Computed values

atomic I adsorbed on Al-terminated Al3Ta(110) precovered with 9.3 C per nm², 1.4 nm² cell by rev-vdW-DF2 (remark: the surface itself rearranges; the layer has a lower arrangement that the search missed; the search may have missed a lower arrangement of the layer; may include a further rebuilding of the surface) → ΔΦ (after minus before adsorption) 0.12 eV, highest unscaled harmonic adsorbate frequency ω_max 118 cm⁻¹
hfac adsorbed on Al-terminated θ-CuAl2(001) precovered with 8.2 F per nm², 1.83 nm² cell, hfac: hexafluoroacetylacetonate by rev-vdW-DF2 (remark: the surface itself rearranges; the layer rearranges into a lower form than its reference; an adsorbed state may be short-lived; may include a further rebuilding of the surface) → ΔΦ (after minus before adsorption) 0.02 eV, highest unscaled harmonic adsorbate frequency ω_max 3074 cm⁻¹